First-principles data

NbTa2TiC4 (P4/mmm, tetragonal), (110) surface plane, thickness t = 4.4 Å
functional: PET-OMat-S (machine-learned potential)
surface energy per unit area: 1.5 J m⁻²

MoBa2S4 (I4/mmm, tetragonal)
functional: SOGGA
D(E) averaged from about 0.4 eV below to about 0.4 eV above EF: 0.465 states/eV per atom

PbS (P63/mmc), (11-20) surface, 8.1 Å film
functional: HSE06 hybrid DFT
computed E_gap: 1.5 eV
experimental value: bulk PbS (rock salt): band gap 0.4 eV (end member of PbS-SrS alloy series)

La3MgO (Pm-3m, cubic), neutral Mg-on-La antisite defect, vs. pure elements, 40 atoms/cell
functional: HSE06 hybrid DFT
remark: doubtful: it includes the strain energy of another functional's geometry
E_form: 0.9 eV

AuMgBa (P4/nmm, tetragonal), (101) surface plane, thickness t = 7.9 Å
functional: WC
D(E) averaged from about 0.2 eV below to about 0.2 eV above EF: 0.697 states/eV per atom

tetragonal BiOCl, neutral missing Cl atom, vs. pure elements, 24 atoms/cell
functional: PBEsol+D3
remark: doubtful: it includes the strain energy of another functional's geometry
E_form: 3.6 eV

Zr2MoSi2 (P4/mbm), C substituting for Si, 1 in 12
functional: r2SCAN+SOC
D(E) averaged from about 0.4 eV below to about 0.4 eV above EF: 0.358 states/eV per atom

Ga3Al2AsNP3 (C2221)
functional: PET-OMAD-S (machine-learned potential)
arithmetic mean of the Voigt and Reuss shear moduli: 43.88 GPa
Young's modulus (Voigt–Reuss–Hill average): 113.2 GPa
highest Γ-point phonon frequency of the simulation cell: 588.8 cm⁻¹
E_mix (ref. Ga3Al2N2P3 and Ga3Al2As2P3, both I-4m2): -21.60 meV per atom
Poisson's ratio νH in the Hill approximation: 0.290
estimated Vickers hardness (empirical correlation): 6.626 GPa